Simulation summary

We ran HSE on Ga2Se5 (C2/m, #12) and found that its calculated bandgap is 1.86 eV.

We ran HSE on SrTeO3 (strontium tellurite) (P21/m, #11) and found that its net spin moment is 0.00 Bohr magnetons per atom.

When Sn2Cd3Ag4Se9 (P1, #1) is calculated with r²SCAN+rVV10, the formation energy is -0.39 eV/atom.

When the (1 1 -1) face of CuGeSiP3 (Cm, #8) is calculated with r²SCAN, the surface energy γ is 0.85 J/m^2.

We ran HISS on antifluorite dimagnesium carbide and found that its calculated HISS band gap is 1.74 eV and its calculated difference between the lowest direct and fundamental band gaps (E_dir − Eg) in HISS is 1.12 eV.

When Li incorporated on the Cd sublattice (Li(Cd)) in AlCdAsSe (R3m, #160) is calculated with the study of a defect (r²SCAN+rVV10, against HSE06's band edges, with one trapped carrier's self-interaction removed), the defect formation enthalpy at mid-gap EF under the growth conditions most favourable to the defect is 0.52 eV.

When Mn7CdO12 (Im-3, #204) is calculated with r²SCAN, the shear modulus of elasticity is 82 GPa and the Young's modulus is 219 GPa.

We ran r²SCAN on Fe5Pd7 (P4/mmm) and found that its bulk modulus B0 is 180 GPa.